When the gas-phase reaction In(CH3)(OH)2 + H2O → In(OH)3 + CH4 is calculated with ωB97X-D3(BJ), the activation entropy at 298 K and 1 bar relative to the separated reactants on the singlet surface is -145.1 J/(mol K) and the zero-point energy correction to the activation enthalpy from separated reactants (singlet pathway) is -4.9 kJ mol⁻¹.
We ran ωB97X-D3(BJ) on the bimolecular gas-phase exchange SiCl(CH3)3 + GeH4 → SiH(CH3)3 + GeH3Cl and found that its activation entropy at 298 K and 1 bar relative to the separated reactants on the singlet surface is -135.9 J/(mol K) and its zero-point energy correction to the activation enthalpy from separated reactants (singlet pathway) is 6.3 kJ mol⁻¹.
When the gas-phase ligand exchange via proton transfer HfCl4 + CH3C(O)OH → Hf(CH3C(O)O)Cl3 + HCl is calculated with ωB97X-D3(BJ), the activation entropy at 298 K and 1 bar relative to the separated reactants on the singlet surface is -166.7 J/(mol K) and the zero-point energy correction to the activation enthalpy from separated reactants (singlet pathway) is -11.3 kJ mol⁻¹.
We ran ωB97X-D3(BJ) on the gas-phase insertion SiH2Cl2 + GeH2 → GeH3SiHCl2 and found that its activation entropy at 298 K and 1 bar relative to the separated reactants on the singlet surface is -152.1 J/(mol K) and its zero-point energy correction to the activation enthalpy from separated reactants (singlet pathway) is 6.0 kJ mol⁻¹.
We ran ωB97X-D3(BJ) on the gas-phase protolysis TaH3Cp2 + CH3C(O)OH → TaH3(CH3C(O)O)Cp + CpH and found that its activation entropy at 298 K and 1 bar relative to the separated reactants on the singlet surface is -155.5 J/(mol K) and its zero-point energy correction to the activation enthalpy from separated reactants (singlet pathway) is -14.5 kJ mol⁻¹.
We ran ωB97X-D3(BJ) on the gas-phase ligand exchange Hf(N(CH3)2)4 + SiH2I2 → Hf(N(CH3)2)3I + SiH2IN(CH3)2 and found that its activation entropy at 298 K and 1 bar relative to the separated reactants on the singlet surface is -223.5 J/(mol K) and its zero-point energy correction to the activation enthalpy from separated reactants (singlet pathway) is 16.0 kJ mol⁻¹.
We ran ωB97X-D3(BJ) on the gas-phase protolysis Ru(C2H5)Cp(CO)2 + CH3SH → Ru(CH3S)Cp(CO)2 + C2H6 and found that its activation entropy at 298 K and 1 bar relative to the separated reactants on the singlet surface is -166.5 J/(mol K) and its zero-point energy correction to the activation enthalpy from separated reactants (singlet pathway) is -4.5 kJ mol⁻¹.
When the bimolecular gas-phase exchange Ti(CH3)Cl3 + SiH(CH3)3 → TiH(CH3)Cl2 + SiCl(CH3)3 is calculated with ωB97X-D3(BJ), the activation entropy at 298 K and 1 bar relative to the separated reactants on the singlet surface is -177.9 J/(mol K) and the zero-point energy correction to the activation enthalpy from separated reactants (singlet pathway) is 6.0 kJ mol⁻¹.
When Al(N(CH3)2)3(g) + PH3(g) → Al(N(CH3)2)2(PH2)(g) + HN(CH3)2(g) is calculated with ωB97X-D3(BJ), the activation entropy at 298 K and 1 bar relative to the separated reactants on the singlet surface is -137.0 J/(mol K) and the zero-point energy correction to the activation enthalpy from separated reactants (singlet pathway) is -1.6 kJ mol⁻¹.
When the gas-phase abstraction Al(CH3CH(CH3)O)(CH3)2 + NH2 → Al(CH3CH(CH3)O)(CH2)(CH3) + NH3 is calculated with ωB97X-D3(BJ), the ΔS‡ (298 K, 1 bar, doublet path, vs. separated reactants) is -169.6 J/(mol K) and the ZPVE term in the enthalpy barrier for the doublet channel with respect to infinitely separated reactants is 2.4 kJ mol⁻¹.
We ran ωB97X-D3(BJ) on the gas-phase ligand exchange Ti(N(CH3)2)3Cp + Si2H6 → TiH(N(CH3)2)2Cp + CH3N(CH3)SiH2SiH3 and found that its activation entropy at 298 K and 1 bar relative to the separated reactants on the singlet surface is -206.0 J/(mol K) and its zero-point energy correction to the activation enthalpy from separated reactants (singlet pathway) is 12.5 kJ mol⁻¹.
We ran ωB97X-D3(BJ) on the bimolecular gas-phase exchange AlH2F + SiH4 → AlH3 + SiH3F and found that its activation entropy at 298 K and 1 bar relative to the separated reactants on the singlet surface is -136.8 J/(mol K) and its zero-point energy correction to the activation enthalpy from separated reactants (singlet pathway) is 9.8 kJ mol⁻¹.
We ran ωB97X-D3(BJ) on the gas-phase protolysis RuF5 + (CH3)3CNH2 → Ru((CH3)3CNH)F4 + HF (remark: spin-contaminated) and found that its ΔS‡ (298 K, 1 bar, doublet path, vs. separated reactants) is -183.0 J/(mol K) and its ZPVE term in the enthalpy barrier for the doublet channel with respect to infinitely separated reactants is -4.8 kJ mol⁻¹.
When the gas-phase ligand exchange via proton transfer WCl6 + (CH3)3CNH2 → W((CH3)3CNH)Cl5 + HCl is calculated with ωB97X-D3(BJ), the activation entropy at 298 K and 1 bar relative to the separated reactants on the singlet surface is -176.2 J/(mol K) and the zero-point energy correction to the activation enthalpy from separated reactants (singlet pathway) is 3.6 kJ mol⁻¹.
We ran ωB97X-D3(BJ) on the gas-phase insertion SiCl(CH3)3 + GeH2 → CH3GeH2SiCl(CH3)CH3 and found that its activation entropy at 298 K and 1 bar relative to the separated reactants on the singlet surface is -162.7 J/(mol K) and its zero-point energy correction to the activation enthalpy from separated reactants (singlet pathway) is 11.8 kJ mol⁻¹.
We ran ωB97X-D3(BJ) on gas-phase Co(acac)2 + NH2 -> Co(CH3C(O)CHC(CH2)O)(acac) + NH3 (acac: acetylacetonate) and found that its activation entropy at 298 K and 1 bar (from separated reactants, quintet path) is -132.7 J/(mol K) and its zero-point contribution to the activation enthalpy (from separated reactants, quintet path) is -1.9 kJ/mol.
We ran ωB97X-D3(BJ) on the reaction of CoCl2 with SiH2Cl2 to form Co(SiHCl2)Cl and HCl in the gas phase and found that its ΔS‡(298 K, 1 bar), quartet surface, from separated reactants is -132.8 J/(mol K) and its ZPVE correction to ΔH‡ (quartet path, separated-reactant reference) is -4.4 kJ mol⁻¹.
When the gas-phase reaction Hf(CH3O)4 + HI → Hf(CH3O)3I + CH3OH is calculated with ωB97X-D3(BJ), the activation entropy at 298 K and 1 bar relative to the separated reactants on the singlet surface is -145.1 J/(mol K) and the zero-point energy correction to the activation enthalpy from separated reactants (singlet pathway) is 4.6 kJ mol⁻¹.
When the reaction of GeH4 with SiH2Cl2 to form GeH3SiHCl2 and H2 in the gas phase is calculated with ωB97X-D3(BJ), the activation entropy at 298 K and 1 bar relative to the separated reactants on the singlet surface is -132.9 J/(mol K) and the zero-point energy correction to the activation enthalpy from separated reactants (singlet pathway) is 0.6 kJ mol⁻¹.
We ran ωB97X-D3(BJ) (ωB97X-V for some structures) on the gas-phase abstraction channel Ni(dmap)2 + OH → Ni(CH3N(CH2)CH2CH(CH3)O)(dmap) + H2O (dmap: 1-dimethylamino-2-propoxide) and found that its ΔS‡ (298 K, 1 bar, doublet path, vs. separated reactants) is -138.0 J/(mol K) and its ZPVE term in the enthalpy barrier for the doublet channel with respect to infinitely separated reactants is -1.7 kJ mol⁻¹.
When the gas-phase reaction Co(CH2CHCH2)(CO)3 + H2O2 → Co(OOH)(CO)3 + CH3CHCH2 is calculated with ωB97X-D3(BJ), the activation entropy at 298 K and 1 bar relative to the separated reactants on the singlet surface is -164.5 J/(mol K) and the zero-point energy correction to the activation enthalpy from separated reactants (singlet pathway) is -9.2 kJ mol⁻¹.
When the gas-phase ligand exchange via proton transfer RhCl3 + (CH3)3CNH2 → Rh((CH3)3CNH)Cl2 + HCl is calculated with ωB97X-D3(BJ) (remark: a ground state's spin is unsure), the activation entropy at 298 K and 1 bar relative to the separated reactants on the singlet surface is -185.1 J/(mol K) and the zero-point energy correction to the activation enthalpy from separated reactants (singlet pathway) is -4.4 kJ mol⁻¹.
When the gas-phase protolysis Mo(CH3O)2Cl3 + CH3OH → Mo(CH3O)3Cl2 + HCl is calculated with ωB97X-D3(BJ), the ΔS‡ (298 K, 1 bar, doublet path, vs. separated reactants) is -175.6 J/(mol K) and the ZPVE term in the enthalpy barrier for the doublet channel with respect to infinitely separated reactants is -4.4 kJ mol⁻¹.
We ran ωB97X-D3(BJ) on the reaction of WBr5 with SiH2Cl2 to form W(SiHCl2)Br4 and HBr in the gas phase and found that its ΔS‡ (298 K, 1 bar, doublet path, vs. separated reactants) is -169.6 J/(mol K) and its ZPVE term in the enthalpy barrier for the doublet channel with respect to infinitely separated reactants is -5.8 kJ mol⁻¹.
We ran ωB97X-D3(BJ) on the gas-phase abstraction Cu(P(CH3)3)Cp + CH3 → Cu(P(CH2)(CH3)2)Cp + CH4 and found that its ΔS‡ (298 K, 1 bar, doublet path, vs. separated reactants) is -135.7 J/(mol K) and its ZPVE term in the enthalpy barrier for the doublet channel with respect to infinitely separated reactants is -2.8 kJ mol⁻¹.
We ran ωB97X-D3(BJ) on the gas-phase ligand exchange via proton transfer IrCl3 + HN(CH3)2 → Ir(N(CH3)2)Cl2 + HCl and found that its activation entropy at 298 K and 1 bar relative to the separated reactants on the singlet surface is -190.8 J/(mol K) and its zero-point energy correction to the activation enthalpy from separated reactants (singlet pathway) is -5.1 kJ mol⁻¹.
When the gas-phase protolysis Ti(N(CH3)2)3Cp + CH3OH → Ti(N(CH3)2)2(CH3O)Cp + HN(CH3)2 is calculated with ωB97X-D3(BJ), the activation entropy at 298 K and 1 bar relative to the separated reactants on the singlet surface is -204.9 J/(mol K) and the zero-point energy correction to the activation enthalpy from separated reactants (singlet pathway) is 0.9 kJ mol⁻¹.
We ran ωB97X-D3(BJ) on the gas-phase protolysis MoO2F2 + CH3CH(CH3)OH → MoO2(CH3CH(CH3)O)F + HF and found that its activation entropy at 298 K and 1 bar relative to the separated reactants on the singlet surface is -177.5 J/(mol K) and its zero-point energy correction to the activation enthalpy from separated reactants (singlet pathway) is -5.0 kJ mol⁻¹.
We ran ωB97X-D3(BJ) on the gas-phase protolysis RhF6 + HN(CH3)2 → Rh(N(CH3)2)F5 + HF (remark: spin-contaminated) and found that its ΔS‡ (298 K, 1 bar, doublet path, vs. separated reactants) is -127.1 J/(mol K) and its ZPVE term in the enthalpy barrier for the doublet channel with respect to infinitely separated reactants is -9.4 kJ mol⁻¹.
We ran ωB97X-D3(BJ) on the gas-phase protolysis Ti(CH3)2Cp2 + N2H4 → Ti(NH2NH)(CH3)2Cp + CpH and found that its activation entropy at 298 K and 1 bar relative to the separated reactants on the singlet surface is -146.7 J/(mol K) and its zero-point energy correction to the activation enthalpy from separated reactants (singlet pathway) is -17.7 kJ mol⁻¹.
When the gas-phase silylation TaH3Cp2 + SiH4 → TaH3(SiH3)Cp + CpH is calculated with ωB97X-D3(BJ), the activation entropy at 298 K and 1 bar relative to the separated reactants on the singlet surface is -149.6 J/(mol K) and the zero-point energy correction to the activation enthalpy from separated reactants (singlet pathway) is 10.7 kJ mol⁻¹.
When the gas-phase reaction Ru(acac)2(CO) + SiH3NHSiH3 → RuH(N(SiH3)2)(acac)2(CO) (second reactant: a molecular model of an imide bridge; surface modeled: silicon nitride; acac: acetylacetonate) is calculated with ωB97X-D3(BJ), the activation entropy at 298 K and 1 bar relative to the separated reactants on the singlet surface is -209.6 J/(mol K) and the zero-point energy correction to the activation enthalpy from separated reactants (singlet pathway) is -0.4 kJ mol⁻¹.